| Compound | Case | Functional | Remark | O 1s ΔBE due to the defect (initial state, single atom, r = 3.7 Å from the defect centre) [eV] | Si 2p ΔBE due to the defect (initial state, single atom, r = 3.7 Å from the defect centre) [eV] | Si 2p ΔBE due to the defect (initial state, single atom, r = 3.8 Å from the defect centre) [eV] | N 1s ΔBE due to the defect (initial state, single atom, r = 4.0 Å from the defect centre) [eV] | N 1s ΔBE due to the defect (initial state, single atom, r = 4.3 Å from the defect centre) [eV] |
|---|---|---|---|---|---|---|---|---|
| Si4O5N2 film on the Si(001) substrate | Si dangling bond (backed by two N and one O) with added Cl (charge 0; 2.3 Å into the amorphous Si4O5N2 from the interface; nearest its centre are Cl at 1.0 Å, Si at 1.0 Å and O at 2.0 Å) in a stack | PBEsol on HSE06 geometries | atoms' shifts narrowly missed their lab check; one small model of the interface | -0.02 | 0.04 | 0.14 | 0.08 | 0.02 |